DFT results

* bare Mo(110) versus amorphous Si3N4 with 4.3 NH2 and 4.3 NH per nm², initial uptake of Mo(C6H6)2 after the inhibitor acetic acid (100 Pa; a full layer wherever it stays), precursor at 10 Pa: transition-state theory on optB88-vdW//r2SCAN+rVV10 (no better than guessing on published processes) (remark: r2SCAN+rVV10 missed its lab check on sticking probabilities; first steps on ideal surfaces, not a film's selectivity; one patch of a glass that a learned potential made; the limits are for a further step that takes 1 s or no time; the slab has a lower form; this approach missed its lab check on selectivity; uptake on Si3N4 is rough) lower limit of log10 r_uptake(Mo(110)) − log10 r_uptake(Si3N4) at 150 °C -12.9, upper limit of log10(R_Mo(110)/R_Si3N4) for uptake at 150 °C 13.8